compound, system, method, shortest O_ads–Zn_surf bond distance [Å], shortest C_ads–O_surf bond distance [Å], largest change in C-O bond length on adsorption [Å]
CO2 adsorbed on bare wurtzite ZnO(10-10), "coverage 0.75 per nm², intact", r2SCAN+rVV10, 2.02, 1.37, 0.106